DFT results

PBE0@PBE run on AlGaCl6 (aluminum gallium chloride) (No. 5), atomically thin sheet, 1 layer finished: valence band maximum below the vacuum level = 9.3 eV
PBE run on rutile (TiO2), (100) facet, 7.0 Å film finished: surface energy per unit area = 0.7 J/m^2 [measured: TiO2 (rutile, P42/mnm): mean surface energy 2.2 J/m² (surface enthalpy)]
HSE06@PBE run on KI (potassium iodide), (001)-oriented film, about 11 Å thick finished: computed band gap = 4.8 eV
WC run on SnGe4 (C2/m), neutral Sn-on-Ge antisite (site 2 of 4), 30-atom cell, Ge-rich (remark: doubtful: it includes the strain energy of another functional's geometry) finished: defect formation enthalpy ΔHf = 0.0 eV